reaction TaNI* → TaN* + I* on N-terminated ε-TaN(10-11); harmonic transition-state theory on RPBE//rev-vdW-DF2; log10 of the forward rate constant in s⁻¹ at 200 °C: 8.5; log10 of the forward rate constant in s⁻¹ at 300 °C: 9.2; log10 of the forward rate constant in s⁻¹ at 400 °C: 9.7; log₁₀(k_−1/s⁻¹), reverse step, per site with θ = 1 for each reacting adsorbate, T = 300 °C: 10.2
La3Sn4 in Cmcm, r2SCAN structure, axes a < b < c; r2SCAN with spin–orbit coupling + Boltzmann transport with a constant mean free path (remark: the same calculation in r2SCAN missed its lab check); apparent carrier concentration from the magnitude of the mean Hall coefficient at 295 K: 0.626 ×10²² cm⁻³; Hall-effect mobility at 295 K per nm of carrier mean free path: 2.52 cm²/Vs
amorphous In-Ga-Zn oxide (In:Ga:Zn = 2:1:2), Zn atom (bonded to 5 O at 1.87 to 2.28 Å), defect-free, quenched sample 1; LAK on r2SCAN geometries (remark: such values missed their lab check; a learned potential made the glass); electric quadrupole interaction constant C_Q(⁶⁷Zn): -24.7 MHz
freestanding (001)-oriented HfO2 thin film 6 cation layers thick, cut from the ferroelectric orthorhombic Pca2_1 phase, polar axis c, 1×2 cell, with 2 × (OH⁻ added on the positive face and H⁺ added on the negative face), doped with 1 Ca for Hf and 1 O vacancy per 52 Å² cell, dopants in the outermost cation layer at the polarization's positive face; one-shot HSE06 on r2SCAN+rVV10 orbitals and geometries (remark: not checked against measurements); solution energy (taking up rock-salt CaO and giving off monoclinic HfO2): -0.650 eV per Ca
gas-phase CoF2(OH) fragmenting into CoF(OH) and atomic fluorine; B2GP-PLYP-D3(BJ)//ωB97X-D3(BJ) (remark: not checked against measurements; an electronic state is unsure); bond strength (BDE, 0 K): 3.00 eV
Si(100)-(2×1) with two H atoms per dimer, one at each end, C atom (in C10H14IrO4; bonded to 3 H and C; one of 4 alike) of the adsorbed product of the step Si-H* + Ir(acac)3 → Si-Ir(acac)2* + Hacac, coverage 0.85 per nm²; PBEsol ΔSCF on r2SCAN+rVV10 geometries (remark: not checked against measurements; the product may have lower forms); core-level C 1s binding-energy shift (relative to C bonded to 3 H and C in gaseous Ir(acac)3): -0.34 eV
elementary step CH3CH* → CH2CH* + H* on β-Mo2N(001) (Mo/N termination); harmonic transition-state theory on r2SCAN+rVV10//rev-vdW-DF2 (remark: the same calculation in rev-vdW-DF2 missed its lab check on barriers); log10 of the forward rate constant in s⁻¹ at 200 °C: 8.9; log10 of the forward rate constant in s⁻¹ at 300 °C: 9.6; log10 of the forward rate constant in s⁻¹ at 400 °C: 10.1; log₁₀(k_−1/s⁻¹), reverse step, per site with θ = 1 for each reacting adsorbate, T = 300 °C: 6.0
proton bound to O at the head-to-tail 90° domain wall on (011) in polar orthorhombic (Pca21) HfO2, a twin that exchanges b and c, by the operation (a,c,b), charge +1, defect at (0.25, 0.75, 0.75) of the non-polar parent's cell, 3-fold O site, one defect per 74 Å² of wall, wall moving with oxygen staying in its cation tetrahedron; LDA on r2SCAN+rVV10 geometries (remark: not checked against measurements; the periodic cell distorts the wall's potential step; the wall slides freely from some places; uncorrected for its images' field, which can attract the wall); overall barrier to wall passage through the defect, lower-barrier direction: 0.427 eV; overall DW propagation barrier across the defect site (harder direction): 0.644 eV